Calculated properties

Calculations on the reaction Al(NMe3)* + NMe3(g) → Al(NMe3)2* at a top Al atom (originally bonded to 6 F) on sixfold-coordinated site on the α-AlF$_3$ (01$\bar{1}$2) surface (1.92 nm² cell) with RPBE//r2SCAN+rVV10 (remark: not checked against measurements; a state may be metastable) yield a reaction energy of the ligand's uptake of 0.46 eV.

With HSE06-D3(BJ)//r2SCAN+rVV10, we obtain for the reaction Zr(THF)* + THF(g) → Zr(THF)2* at a top Zr atom (originally bonded to 6 F; already out on the surface, 6.4 Å from its lattice site) on m-ZrO$_2$($\bar{1}$11) fluorinated to 18.0 F per nm² (in a rebuilt form of the surface, 1.33 nm² cell) (remark: not checked against measurements; includes a rearrangement of the surface; the last uptake includes an O atom's return to its site; the surface has many rebuilt forms, and lower ones may exist; the surface is metastable, as it has a lower form) a reaction energy of the ligand's uptake of -1.54 eV.

Calculations on the reaction Zr(tfac)2* + F* + Htfac(g) → Zr(tfac)3* + HF(g) (tfac = trifluoroacetylacetonate) at a top Zr atom (originally bonded to 6 F) on β-ZrF4(100) (1.54 nm² cell) with ωB97M-V//r2SCAN+rVV10 (remark: not checked against measurements; a state may be metastable; crowded by its periodic images) yield a reaction energy of the ligand's uptake of -0.02 eV.

Calculations on the reaction GaBr* + F* + HBr(g) → GaBr2* + HF(g) at the added Ga atom (originally bonded to 6 F) on GaF3(01-12) with one added GaF3 unit (2.01 nm² cell) with r2SCAN+rVV10 (remark: not checked against measurements; a state may be metastable) yield a reaction energy of the ligand's uptake of -0.28 eV.

With r2SCAN+rVV10, we obtain for the reaction Ga* + Cl* + CH3SH(g) → Ga(SCH3)* + HCl(g) at a top Ga atom (originally bonded to 3 N and 2 Cl) on Cl-covered GaN(0001) having three Cl atoms for each four uppermost Ga (1.05 nm² cell) (remark: not checked against measurements; the polar slab has an unscreened field) a reaction energy of the ligand's uptake of -0.09 eV.

With rev-vdW-DF2//r2SCAN+rVV10, we obtain for the reaction Y(CH3)* + F* + Al(CH3)3(g) → Y(CH3)2* + AlF(CH3)2(g) at the added Y atom (originally bonded to 6 F) on YF$_3$(010) with one added YF$_3$ unit (1.66 nm² cell) (remark: not checked against measurements) a reaction energy of the ligand's uptake of 0.88 eV.

Calculations on the reaction AlI* + F* + SiI4(g) → AlI2* + SiFI3(g) at a top Al atom (originally bonded to 3 F and 3 O) on fluorinated α-Al$_2$O$_3$ (0001) surface with an F coverage of 10.2 nm⁻² (in a rebuilt form of the surface, 1.37 nm² cell) with r2SCAN+rVV10 (remark: not checked against measurements; a state may be metastable; the surface has many rebuilt forms, and lower ones may exist) yield a reaction energy of the ligand's uptake of 0.13 eV.

Calculations on the reaction MnI* + Cl* + HI(g) → MnI2* + HCl(g) at a top Mn atom (originally bonded to 5 Cl) on MnCl$_2$(10$\bar{1}$4) slab (1.58 nm² cell) with r2SCAN+rVV10 (remark: not checked against measurements) yield a reaction energy of the ligand's uptake of -0.08 eV.